Computed values

crystal; case; method; remark; result
As atom replacing Si at the coincident-lattice interface between tetragonal MoSi2(110) and the O-terminated (0001) face of α-quartz SiO2; one impurity atom per 1.59 nm², near-coincidence match of 9:7 surface cells, in-plane rotation 19°, misfit accommodated by straining SiO2 4.4% and 4%; DFT (r2SCAN); "not checked against measurements; an idealized interface, with no sites tried inside the SiO2; the partner has distorted; the conductor would break within itself first; the fracture surfaces are metastable; the bare oxygen-rich face may have a lower form"; free-surface segregation energy from a substitutional site in bulk MoSi2 (negative if bound) (solute on the MoSi2 fracture surface) -2.54 eV
Si_Mo at the (103)[010] symmetric tilt grain boundary in C11b MoSi2; antisite coverage of 1 atom per 0.99 nm²; DFT (r2SCAN); not checked against measurements; free-surface segregation energy from a substitutional site in bulk MoSi2 (negative if bound) (antisite atom at its most stable site on either fracture surface) -4.26 eV